How well do first-principles methods describe CsSnSe3 (P-1)?

Density: calculated: r2SCAN+rVV10 4.8 g/cm³; r²SCAN 4.46 g/cm³ | experiment: 4.762 g/cm³ (triclinic, single crystal, X-ray density)